Rb2O6IBr (R3m); r2SCAN; hole effective mass (harmonic mean over directions): 1.613 m₀; maximum zone-centre phonon frequency ω_max of the modelled cell: 803.2 1/cm; formation energy referenced to the R3m phases of RbO3Br and RbO3I: 9.835 meV per atom
HfZr5Si2O16 (I-4m2); r2SCAN (remark: doubtful); hole effective mass (harmonic mean over directions): 3.025 m₀
tetragonal Hf2ZrSnO8 (I-42m, tetragonal); revPBE; hole effective mass (harmonic mean over directions): 1.574 m₀
M-YNbO4; r2SCAN; hole effective mass (harmonic mean over directions): 1.822 m₀
tetragonal CaSc2CO2 (I4/mmm, tetragonal); PBE (remark: doubtful); hole effective mass (harmonic mean over directions): 0.421 m₀
InGa2PAs2 (I-4m2); PBEsol; hole effective mass (harmonic mean over directions): 0.070 m₀; G_Hill: 37.85 GPa; Young's modulus (Voigt–Reuss–Hill average): 95.82 GPa; elastic constant C11: 126.3 GPa; elastic constant C12: 26.70 GPa
trigonal In2SeS (P-3m1, trigonal); PBE+D3(BJ)-ATM; hole effective mass (harmonic mean over directions): 0.188 m₀
tetragonal Sr2H2BrCl (P4mm, tetragonal); PBEsol+D3; hole effective mass (harmonic mean over directions): 0.776 m₀; formation energy referenced to the P4/nmm phases of SrHBr and SrHCl: 6.111 meV per atom
CdI2-type HfSe2, 2D sheet, 3 layers; PBEsol; hole effective mass (harmonic mean over directions): 0.175 m₀
monoclinic SnGeSi8C10 (Pm, monoclinic); PBEsol; hole effective mass (harmonic mean over directions): 0.616 m₀; formation energy referenced to the R3m phases of SnSi4C5 and GeSi4C5: 0.436 meV per atom
cubic BaSrTi2O6 (Fm-3m, cubic); r2SCAN (remark: doubtful); hole effective mass (harmonic mean over directions): 1.138 m₀
Sc4InGa2AlN8 (Cm); PBEsol (remark: doubtful); hole effective mass (harmonic mean over directions): 0.632 m₀
InS (P63/mmc), sheet, 1 layer; LDA; hole effective mass (harmonic mean over directions): 4.165 m₀
hexagonal In2TeSe (P63mc, hexagonal), 2D sheet, 1 layer; r²SCAN+D3(BJ); hole effective mass (harmonic mean over directions): 0.239 m₀
Pb2ZrSnO6 (P4mm); PBE; hole effective mass (harmonic mean over directions): 1.216 m₀
monoclinic WMoO6 (Pm, monoclinic); r2SCAN (remark: doubtful); hole effective mass (harmonic mean over directions): 1.746 m₀
monoclinic NaLi4ReO6 (C2, monoclinic); r2SCAN (remark: doubtful); hole effective mass (harmonic mean over directions): 2.728 m₀
2H-MoTe2; LDA; hole effective mass (harmonic mean over directions): 1.208 m₀
brucite MgH2O2 (P-3m1), sheet, 3 layers; PBE+D3(BJ); hole effective mass (harmonic mean over directions): 1.018 m₀
hexagonal MoSSe (P63mc, hexagonal), 2D sheet, 2 layers; PBE+D3(BJ); hole effective mass (harmonic mean over directions): 1.138 m₀
zircon-type ZrSiO4; PBE; hole effective mass (harmonic mean over directions): 2.416 m₀
HfZrS2Se2 (C2); LDA (remark: doubtful); hole effective mass (harmonic mean over directions): 1.387 m₀
monoclinic Sb4Se3SI4 (Pm, monoclinic); PBE+D3(BJ); hole effective mass (harmonic mean over directions): 1.001 m₀; formation energy referenced to the Pnma phases of SbSeI and SbSI: 1.877 meV per atom
monoclinic Tl3AsSeS2 (Cm, monoclinic); PBE; hole effective mass (harmonic mean over directions): 0.695 m₀
ScInO3 (P-3m1); r2SCAN; hole effective mass (harmonic mean over directions): 2.386 m₀
Zn4TeSe3 (P-43m); PBEsol; hole effective mass (harmonic mean over directions): 0.198 m₀; G_Hill: 27.31 GPa; Young's modulus (Voigt–Reuss–Hill average): 71.23 GPa; maximum zone-centre phonon frequency ω_max of the modelled cell: 204.1 1/cm; formation energy referenced to the F-43m phases of ZnTe and ZnSe: 18.04 meV per atom
monoclinic Hf3S4Se2 (Cm, monoclinic); r2SCAN; hole effective mass (harmonic mean over directions): 0.403 m₀
tetragonal SrTiO3 (I4/mcm); LDA (remark: doubtful); hole effective mass (harmonic mean over directions): 1.523 m₀
orthorhombic Na2CdSiO4 (Pmm2, orthorhombic); PBEsol (remark: doubtful); hole effective mass (harmonic mean over directions): 1.155 m₀
monoclinic GeSi2N4 (Pm, monoclinic); GFN1-xTB (tight binding); hole effective mass (harmonic mean over directions): 1.958 m₀
orthorhombic CdZnSiO4 (Imma, orthorhombic); PBEsol; hole effective mass (harmonic mean over directions): 1.023 m₀
trigonal WSSe (P-3m1, trigonal); LDA; hole effective mass (harmonic mean over directions): 0.763 m₀